Calculated properties

When the reaction OH* + aniline → NHPh* + H2O on amorphous SiO2 surface bearing 4.1 OH groups per nm² (1.45 nm² cell, gas at 10 Pa) is calculated with transition-state theory on rev-vdW-DF2//r2SCAN+rVV10 (remark: this method missed its lab check on sticking probabilities; one patch of a glass that a learned potential made; the slab has a lower form), the log10 of net reaction events per site per second at 150 °C, disregarding competing reactions is -9.1, the log10 of net reaction events per site per second at 250 °C, disregarding competing reactions is -7.6, the log10 of net reaction events per site per second at 350 °C, disregarding competing reactions is -6.6 and the log10 of net reaction events per site per second at 450 °C, disregarding competing reactions is -5.8.